Hf2GeSb (P6_3/mmc)
functional: r2SCAN meta-GGA
electronic density of states N(EF) with SO coupling: 0.53 per eV per atom